rev-vdW-DF2 run on SiCl4 adsorbed on Si-terminated tetragonal WSi2(112) precovered with 4.8 CH3 per nm², cell cross-section 1.24 nm^2 finished: d(Cl–Si) in the adsorbate = 2.04 angstrom